According to DFT-PBE, ordered Ta0.25Nb0.75Bi (C2, no. 5) (remark: doubtful: it includes the strain energy of another functional's geometry) has an E_f of 0.39 eV per atom. At the DFT-PBE level, In3NSb2 (P3m1, no. 156) (remark: doubtful: it includes the strain energy of another functional's geometry) shows an E_f of 0.26 eV per atom.